Calculated properties

r2SCAN+rVV10 predicts that orthorhombic SiP2 [Pnma] has a shear elastic modulus of 25 GPa and a Young's modulus of 59 GPa.

r2SCAN gives GdRhTl5 [P4/mmm, No. 123] a shear elastic modulus of 25.2 GPa and a Young's modulus of 67 GPa.

PBE predicts that DyIrCuGe2 [P4/nmm, No. 129] has a shear elastic modulus of 33 GPa and a Young's modulus of 91 GPa.

r2SCAN+rVV10 gives CdPO3 [R-3, No. 148] a shear elastic modulus of 20 GPa and a Young's modulus of 52 GPa.

r2SCAN predicts that PtSnTe [P213] has a shear elastic modulus of 61 GPa and a Young's modulus of 153 GPa.

r2SCAN+rVV10 gives Cu4IBr2Cl [P-42m] a shear elastic modulus of 12 GPa and a Young's modulus of 32 GPa.

r2SCAN+rVV10 gives RbK2Br3 [I4/mmm, No. 139] a shear elastic modulus of 8 GPa and a Young's modulus of 22 GPa.

r2SCAN predicts that ZrIrGe [Pnma, No. 62] has a shear elastic modulus of 97 GPa and a Young's modulus of 250 GPa.

r2SCAN gives scheelite-type CaZnF4 a shear elastic modulus of 18 GPa and a Young's modulus of 50 GPa.

r2SCAN+rVV10 gives RbCd4As3 [P4/mmm, No. 123] a shear elastic modulus of 15 GPa and a Young's modulus of 40 GPa.

r2SCAN predicts that LaWRu4Ge3 [I4mm, No. 107] has a shear elastic modulus of 89 GPa and a Young's modulus of 228 GPa.

r2SCAN predicts that VMo [Cmmm, No. 65] has a shear elastic modulus of 75 GPa and a Young's modulus of 203 GPa.

r2SCAN gives EuIrSi [Pnma, No. 62] a shear elastic modulus of 52 GPa and a Young's modulus of 136 GPa.

r2SCAN gives TaWNi2B2 [P21/m] a shear elastic modulus of 183.3 GPa and a Young's modulus of 460 GPa.

r2SCAN gives TlMn2F6 [Fm-3m] a shear elastic modulus of 37 GPa and a Young's modulus of 97 GPa.

r2SCAN gives Hf3Ni4Si4 [Immm, No. 71] a shear elastic modulus of 122.1 GPa and a Young's modulus of 301 GPa.